| formula | symmetry | case | method | remark | ΔE_f [eV] |
|---|---|---|---|---|---|
| Ca2Pt3AgGe4 | P-4m2 | V_Pt^{×} center (4-fold site), vs. pure elements, 30 atoms/cell | PET-OMat-S (machine-learned potential) | - | 1.64 |
| Si2GeSn | R3m | neutral Ge vacancy (site 1 of 2), 32-atom cell, from the pure elements | r²SCAN+SOC | doubtful: it includes the strain energy of another functional's geometry | 1.86 |
| ScAlN2 | Pm | V_Al^{×} center (site 1 of 4), vs. pure elements, 32 atoms/cell | r²SCAN+rVV10 | doubtful: it includes the strain energy of another functional's geometry | 9.10 |
| BaCaZn2Ga2 | P-3m1 | neutral Zn vacancy, 24-atom cell, from the pure elements | LDA+SOC | doubtful | 1.24 |
| Sc2IrCrO8 | Cmmm | Ir_Sc^{×} center, vs. pure elements, 24 atoms/cell | DFT (r2SCAN) | - | 6.25 |
| MgCd4Se2Te3 | Cm | V_Se^{×} center (site 2 of 2), vs. pure elements, 30 atoms/cell | DFT (PBEsol) | - | 2.84 |
| BaSrZn2SiSn | P3m1 | V_Zn^{×} center (next to 3 Sn), vs. pure elements, 24 atoms/cell | hybrid DFT (HSE06) | doubtful: it includes the strain energy of another functional's geometry | 0.97 |
| TaRhCuGa | F-43m | V_Cu^{×} center, vs. pure elements, 32 atoms/cell | DFT (PBEsol) | - | 0.11 |
| CrGa4 | Im-3m | neutral Cr-on-Ga antisite, 25-atom cell, Ga-rich | PET-OMat-S (machine-learned potential) | - | 3.17 |
| Ca2Au2PSb | P3m1 | V_Ca^{×} center (site 2 of 2), vs. pure elements, 24 atoms/cell | SCAN+rVV10 | doubtful: it includes the strain energy of another functional's geometry | 3.74 |
| Ta2WMo2S10 | - | V_S^{×} center (next to 3 Mo) in a sheet, vs. pure elements, 30 atoms/cell | DFT (PBEsol) | - | 2.95 |
| CsSnF2Br | Cm | V_F^{×} center, vs. pure elements, 35 atoms/cell | AM05 | doubtful: it includes the strain energy of another functional's geometry | 4.78 |